{"formula": "CaNi3Sb2", "sg": "C2/m", "xc": "LDA", "remark": "doubtful: it includes the strain energy of another functional's geometry", "enthalpy of formation [eV atom⁻¹]": -0.33}
{"formula": "cuprite dicopper oxide", "case": "Be-on-Cu substitution, 6.25% Be substitution", "xc": "HSE06", "theoretical largest energy gap near the Fermi level [eV]": 1.452, "theoretical ε(lowest unoccupied) − ε(highest occupied) [eV]": 0.000, "expt.": "undoped Cu2O (Pn-3m): band gap = 2.1 eV (direct)"}
{"formula": "Zr4WZn3", "sg": "No. 123", "case": "Ag-on-Zn substitution (next to 1 W, 5 Zn and 8 Zr), site fraction 1/12", "xc": "optPBE-vdW", "electronic density of states near the Fermi level (within about 0.4 eV) [states/eV per atom]": 0.756}
{"formula": "TaVAl6", "sg": "No. 123", "case": "Zr-on-Ta substitution, site fraction 1/4", "xc": "MS1", "electronic density of states near the Fermi level (within about 0.4 eV) [states/eV per atom]": 0.246}
{"formula": "Y6CuSe3S2", "sg": "C2/m", "case": "(010) surface, 5.9 Å film", "xc": "PBEsol", "E_vac − EF [eV]": 2.96}
{"formula": "HfTi4Se8Te2", "sg": "P-3m1", "case": "neutral H interstitial, 45-atom cell, from the pure elements", "xc": "rVV10", "E_form [eV]": 0.42}
{"formula": "NaH4O2I", "sg": "No. 2", "case": "Cl-on-I substitution, site fraction 1/6", "xc": "MS0", "remark": "doubtful: it includes the strain energy of another functional's geometry", "substitution energy [eV]": -0.68}
{"formula": "Hf5TiC2N4", "sg": "No. 164", "case": "neutral missing Hf atom (site 2 of 3), 36-site supercell", "xc": "PBEsol", "electronic density of states near the Fermi level (within about 0.4 eV) [states/eV per atom]": 0.198}
{"formula": "Fe2Ga3(0001)", "sg": "No. 164", "case": "film thickness 14.6 Å", "xc": "PBEsol", "surface energy [J m-2]": 1.86}
{"formula": "Cs6AlSb3", "sg": "No. 11", "xc": "PBEsol", "enthalpy of formation [eV atom⁻¹]": -0.46}
{"formula": "pyrite-type stannic oxide", "case": "W-on-Sn substitution, site fraction 1/8", "xc": "HSE06", "remark": "doubtful: the moment doesn't fit the electron count, so bands are partly filled on this k-mesh", "theoretical largest energy gap near the Fermi level [eV]": 2.173, "theoretical ε(lowest unoccupied) − ε(highest occupied) [eV]": 0.000, "total magnetic moment per cell [Bohr magnetons]": 1.75, "largest single-site spin moment (m_max) [Bohr magnetons]": 1.376, "expt.": "undoped SnO2 (P42/mnm): band gap = 3.6 eV (bulk)"}
{"formula": "P2WO8", "sg": "No. 12", "case": "Si-on-P substitution (site 2 of 2), site fraction 1/8", "xc": "HSE06", "theoretical ε(lowest unoccupied) − ε(highest occupied) [eV]": 2.260, "total magnetic moment per cell [Bohr magnetons]": 1, "largest single-site spin moment (m_max) [Bohr magnetons]": 0.458}